{"compound": "calcium hafnate", "space_group": "Imma, orthorhombic", "system": "neutral Hf vacancy, relative to the pure elements, supercell of 30 atoms", "method": "PBEsol", "formation energy E_f [eV]": 17.70}
{"compound": "La6SbAs5", "space_group": "C2/m, monoclinic", "method": "r2SCAN", "remark": "doubtful: it includes the strain energy of another functional's geometry", "formation energy [eV atom⁻¹]": -1.78}
{"compound": "cubic titanium trialuminide", "system": "Ge incorporated on the Al sublattice, 1 out of 24", "method": "MS-PBEl", "average DOS within approximately ±0.4 eV of the Fermi level [states/eV per atom]": 0.534}
{"compound": "Ag2In", "space_group": "I41/amd", "system": "(101) surface, 8.2 Å film", "method": "r2SCAN", "vacuum work function [eV]": 4.28}
{"compound": "mercury(II) cyanamide", "space_group": "P21/c, monoclinic", "system": "Cd incorporated on the Hg sublattice, 1 out of 8", "method": "HSE06", "theoretical largest eigenvalue gap in the neighborhood of the Fermi level [eV]": 3.110, "theoretical electronic gap between occupied and empty levels [eV]": 3.110}
{"compound": "VSb3Se8", "space_group": "R-3m, rhombohedral", "method": "rVV10", "average DOS within approximately ±0.4 eV of the Fermi level [states/eV per atom]": 0.523, "spin polarization near the Fermi level [%]": 13.36, "polycrystalline shear modulus in the Voigt-Reuss-Hill approximation [GPa]": 16.02, "aggregate Young's modulus Y (VRH) [GPa]": 41.66, "C11 [GPa]": 88.69, "C12 [GPa]": 30.47}
{"compound": "MgScRhZn intermetallic", "space_group": "F-43m, cubic", "system": "(110) slab, d_slab = 9.0 Å", "method": "HSE06", "average DOS within approximately ±0.2 eV of the Fermi level [states/eV per atom]": 0.527}
{"compound": "CaMg8 intermetallic", "space_group": "I4/mmm, tetragonal", "method": "optB86b-vdW", "average DOS within approximately ±0.4 eV of the Fermi level [states/eV per atom]": 0.491}
{"compound": "Co2PtNi2Al5 intermetallic", "space_group": "P4/mmm, tetragonal", "system": "(110) slab, d_slab = 8.0 Å", "method": "optB88-vdW", "remark": "doubtful: it includes the strain energy of another functional's geometry", "surface energy γ [J/m2]": 1.85}
{"compound": "CaLa2Pd intermetallic", "system": "thin (100)-oriented layer, thickness ≈ 11 Å, indices referred to the ordered cell, Mg substituted for the outermost Ca", "method": "PBEsol", "average DOS within approximately ±0.2 eV of the Fermi level [states/eV per atom]": 1.142}
{"compound": "iron nickel germanide (Fe5Ni6Ge)", "space_group": "Immm, orthorhombic", "system": "(001) slab, d_slab = 5.2 Å", "method": "PBEsol", "net magnetization [μB/atom]": 1.44}
{"compound": "Mg5Ni intermetallic", "space_group": "P4/mmm, tetragonal", "system": "(110) slab, d_slab = 8.8 Å", "method": "HISS", "vacuum work function [eV]": 3.66}
{"compound": "In5N4P", "space_group": "R3m", "method": "PBEsol", "cell volume per atom [Å3/atom]": 17.2}
{"compound": "In3Ga3PSb5", "space_group": "Cm, monoclinic", "system": "Pb incorporated on the In sublattice (next to 1 P and 3 Sb), 1 out of 9", "method": "r2SCAN", "lattice parameter along the a axis [angstrom]": 14.66, "lattice parameter b [angstrom]": 4.413, "lattice parameter c [angstrom]": 12.54, "mean distance between the dopant and its 4 nearest neighbours [angstrom]": 2.884, "volumetric strain based on volume per atom [%]": 1.461}
{"compound": "magnesium nickel fluoride (MgNiF5)", "space_group": "C2/c, monoclinic", "system": "neutral O in an interstitial position, relative to the pure elements, supercell of 28 atoms", "method": "HSE06", "remark": "not the ground state; doubtful: it includes the strain energy of another functional's geometry", "formation energy E_f [eV]": 2.63}
{"compound": "magnesium tantalum boride (MgTa3B8)", "space_group": "P6/mmm, hexagonal", "system": "neutral B vacancy (site 2 of 2), 48 atoms/cell", "method": "OFR2", "average DOS within approximately ±0.4 eV of the Fermi level [states/eV per atom]": 0.234}